1. tetragonal Ir1 Ru1 Si2 [P4/mmm]: DFT-PBEsol (remark: doubtful: the cell is unstable against strain in DFT) elastic constant C11 263.1 GPa, elastic constant C12 360.5 GPa, elastic constant C13 196.0 GPa, elastic constant C33 436.7 GPa, elastic constant C44 102.8 GPa